ωB97M(2)//PBE0-D3(BJ) predicts that the gas-phase reaction Pb(NMe2)2 → PbH(NMe2) + MeN=CH2 (remark: not checked against measurements) has an activation enthalpy at 298 K (one step) of 131.6 kJ/mol.